Calculated properties

gaseous SnMe3(NCO), name: (isocyanato)trimethyltin by G0W0@ωB97X-D3(BJ)//ωB97X-D3(BJ) (remark: not checked against measurements) → binding energy of occupied level 8 (counted from the highest, with levels of like energy grouped) 17.7 eV, binding energy of occupied level 9 (counted from the highest, with levels of like energy grouped) 22.4 eV, binding energy of occupied level 10 (counted from the highest, with levels of like energy grouped) 22.9 eV, binding energy of occupied level 11 (counted from the highest, with levels of like energy grouped) 27.9 eV, binding energy of occupied level 12 (counted from the highest, with levels of like energy grouped) 32.8 eV